Calculated properties

| crystal | symmetry | case | theory | remark | result |
|---|---|---|---|---|---|
| HgZnH3F | Amm2, no. 38 | - | DFT (r2SCAN) | doubtful: it includes the strain energy of another functional's geometry | formation energy per atom -0.28 eV per atom |
| Al2LuYO6 | I-42m, no. 121 | - | PBEsol0 | - | calculated band gap Eg 6.12 eV |
| Cu2Co2PtIr | P3m1, no. 156 | +0.5% uniaxial strain along [0001] | DFT-PBEsol | - | magnetic moment per atom 0.62 μB per atom |
| SnHgCu2S4 | I-4, no. 82 | - | SevenNet-0 (machine-learned potential) | - | energy relative to the I-42m phase 3.85 meV per atom |
| WS2 | - | 2D sheet | BLYP | - | average in-plane Young's modulus of the sheet 120.5 N/m |
| GaInPSb | R3m, no. 160 | at 3 GPa | DFT-PBEsol | - | a 4.174 angstrom; cell length c 20.42 angstrom; D_calc 5.452 g/cm^3; ⟨dNN⟩ 2.441 angstrom; average Ga-site bond length (first coordination sphere) 2.324 angstrom |
| NbHfSr2O6 | P4/mmm, no. 123 | - | DFT-PBE | doubtful: it includes the strain energy of another functional's geometry | formation energy per atom -3.05 eV per atom |
| GaInN2 | R3m, no. 160 | - | DFT (r2SCAN) | - | directionally averaged hole effective mass (harmonic mean) 0.189 m₀ |